First-principles data

## Sr3Fe3TaSi2O14 (P321)
DFT (r2SCAN) results
remark: the magnetic order is undecided
net moment: 0.22 μB/atom

## monoclinic YWN3 (C2/c), Na dopant on an Y site
the study of a defect (r2SCAN, against HSE06's band edges) results
defect's formation energy in mid-gap, under the growth that favours it: 2.81 eV

## TiSnO4 (Cmmm)
DFT (r2SCAN) results
volume: 11.2 Å³/atom

## hexagonal HfCuGa (P63mc)
DFT (r2SCAN) results
density: 10.72 g/cm³
energy above competing phases: -38 meV/atom
cohesive energy: 4.83 eV/atom
states at Fermi level: 0.19 per eV per atom